First-principles data

## BiCa2F (space group Cmcm)
HSE06 results
calculated band gap: 1.01 eV

## Cu3In2GaSe6 (space group C2)
HSE06 results
calculated band gap: 1.00 eV

## BiIn4As3 (space group P-43m)
r2SCAN+rVV10 results
calculated band gap: 0.00 eV

## IrHo6O12 (space group R-3)
r2SCAN results
remark: 4f levels left out
calculated band gap: 0.96 eV

## HfLaSbO6 (space group P312)
r2SCANh results
calculated band gap: 5.07 eV

## chalcopyrite ZnSiAs2 (space group I-42d), start: HSE06
GW (G0W0 from HSE06) results
calculated band gap: 2.07 eV
experiment: band gap = 1.74 eV (chalcopyrite, 298 K, pseudodirect)

## TiSc2O5 (space group Cmc21)
HSE06 results
calculated band gap: 4.98 eV

## Zr3MgLa2Ba2O12 (space group P1)
HSE06 results
calculated band gap: 5.17 eV

## La2Sr2O5 (space group Cmcm)
r2SCAN+rVV10 results
calculated band gap: 3.45 eV

## chalcopyrite SnCdAs2
HSE06 results
calculated band gap: 0.21 eV
experiment: band gap = 0.27 eV (300 K, reflectance spectra)

## MgFeGe (space group P4/nmm)
r2SCAN results
calculated band gap: 0.00 eV

## SnHfO4 (space group Cmmm)
HSE06 results
calculated band gap: 4.12 eV

## TiCrPdO6 (space group P42nm)
HSE06 results
calculated band gap: 1.95 eV

## Mo2ScO6 (space group P21/c)
r2SCAN results
calculated band gap: 0.00 eV

## CdMgSe2 (space group P-4m2)
r2SCANh results
calculated band gap: 2.59 eV

## Ru3Hf2Y (space group P4/mmm)
PBEsol results
calculated band gap: 0.00 eV